Computed values

When gaseous BCl(NMe2)⁺ (singlet, cation of: chloro(dimethylamido)boron) is calculated with ωB97X-D3(BJ), the B Hirshfeld charge is 0.42 e, the Cl Hirshfeld charge is 0.20 e and the Hirshfeld (stockholder) charge on the dimethylamido moiety is 0.38 e.
We ran optB88-vdW//rev-vdW-DF2 on the reaction Ti(CH3C(CH2)CH3)Br3* → TiBr3* + CH3C(CH2)CH3* on Al-terminated Al3Ti(110) (remark: this method puts whole depositions too far uphill; the program warned about an electronic state) and found that its ΔE_r (each adsorbed species calculated separately) is 0.04 eV.